HISS gives Nb3Ti4 (110) in I4/mmm (6.9 Å thick layer) (remark: doubtful: it includes the strain energy of another functional's geometry) a surface energy of 2.17 J/m2.
r2SCAN gives InLa2Ge (010) in Amm2 (4.6 Å thick layer) a surface energy of 1.04 J/m2.
SevenNet-l3i5 (machine-learned potential) gives the (11-20) surface of Hf3Co2NiSi3 in P3m1 (3.9 Å film) a surface energy of 1.73 J/m2.
BEEF-vdW gives the (101) surface of Cs2Ga3 in I4/mmm (5.8 Å film) (remark: doubtful: it includes the strain energy of another functional's geometry) a surface energy of 0.09 J/m2.
PBEsol predicts that Sn6Co6Ti (10-11) in P6/mmm (8.0 Å thick layer) (remark: doubtful) has a surface energy of 1.38 J/m2.
PET-OMat-S (machine-learned potential) predicts that CoRu4Mo (11-20) in P-6m2 (6.7 Å thick layer) has a surface energy of 2.79 J/m2.
BEEF-vdW gives CuCo2Ti3 (10-10) in P-3m1 (7.2 Å thick layer) (remark: doubtful: it includes the strain energy of another functional's geometry) a surface energy of 2.16 J/m2.
PBEsol predicts that AlSiP3 (001) in Pnma (12.1 Å thick layer) has a surface energy of 0.80 J/m2.
LDA predicts that VLiSe2 (11-20) in R3m (6.7 Å thick layer) (remark: doubtful: it includes the strain energy of another functional's geometry) has a surface energy of 1.08 J/m2.
mBEEF predicts that AgW5 (010) in Cmmm (13.9 Å thick layer) (remark: doubtful: it includes the strain energy of another functional's geometry) has a surface energy of 4.25 J/m2.
PBEsol gives Ti4C2O (001) in C2/m (4.6 Å thick layer) a surface energy of 2.32 J/m2.
HSE06 gives the (110) surface of Co5GeSi4 in P4/m (13.6 Å film) (remark: doubtful: it includes the strain energy of another functional's geometry) a surface energy of 0.80 J/m2.